First-principles data

compound	case	method	remark	s-orbital spin population in the atom's PAW sphere [electrons]	p-projected spin density integrated over the atomic PAW sphere [electrons]	d spin density integrated over the atom's PAW sphere [electrons]
InGaZnO4 (amorphous, low density, 5.24 g/cm³)	In atom (neighbours O at 2.04, 2.11, 2.16 and 2.51 Å; nearest metal Zn at 3.05 Å; 1.94 Å from the defect) with the most spin in its sphere at an O vacancy with one H 4.1 Å away (charge 0; as H on metal; the missing O was bonded to 2 In and 1 Zn; the metals nearest to the vacant site are In at 1.8 Å, In at 1.9 Å, Zn at 2.2 Å, Zn at 2.5 Å and In at 3.5 Å)	LAK on r2SCAN geometries	a learned potential made the glass; this form is never the stable one in HSE06	0.090	0.070	0.008